DFT results

According to LDA, HfNi$_{12}$Ga$_3$ (P4/mmm, no. 123) (+2% biaxial strain in the (001) plane, other dimensions held) has a magnetic moment of 0.0 μB/atom.

According to AM05, NiO (R-3m, no. 166) (+3% biaxial strain in the (0001) plane) has a magnetic moment of 0.0 μB/atom.

According to LDA, PtFe (Pm-3m) (remark: not the ground state) has a magnetic moment of 1.6 μB/atom. Experimentally, PtFe (L1_0, P4/mmm) has a saturation moment per atom of 1.7 μB (approximate value, magnetometry).

At the PBEsol level, Sr$_4$Fe$_4$O$_{11}$ (Cmmm, no. 65) shows a magnetic moment of 0.7 μB/atom.

At the PBE level, Ca$_2$TiVO$_6$ (P4/mmm, no. 123) (at 6 GPa) (remark: doubtful) shows a magnetic moment of 0.1 μB/atom.

At the PBEsol level, CsCl-type PdMn (-1.5% biaxial strain in the (110) plane) shows a magnetic moment of 0.0 μB/atom.

According to PBE, rocksalt GdN (-4.5% biaxial strain in the (001) plane, other dimensions held) has a magnetic moment of 3.5 μB/atom. In the lab, unstrained GdN (Fm-3m) shows a saturation moment per atom of 3.5 μB.

At the PBE level, MnFePd$_6$ (Fm-3m, no. 225) (+1.5% biaxial strain in the (001) plane) shows a magnetic moment of 1.1 μB/atom.

At the r²SCAN level, Zn$_3$Mn$_4$O$_6$F$_6$ (I-43m, no. 217) shows a magnetic moment of 0.8 μB/atom.

At the PBE+U level, SrV$_2$Ta$_2$O$_9$ (Cmc2$_1$, no. 36) shows a magnetic moment of 0.3 μB/atom.

According to PBEsol, Mn$_3$InO$_6$ (R3, no. 146) (remark: not the ground state) has a magnetic moment of 1.2 μB/atom.

According to rev-vdW-DF2, VSnPtSe$_6$ (P3m1, no. 156) has a magnetic moment of 0.1 μB/atom.